With DD-r2SCANH with spin-orbit coupling, we obtain for ZnBeSi2N4 in I-4 a DD-r²SCANH Eg(min. direct) − Eg(fundamental) of 0.17 eV.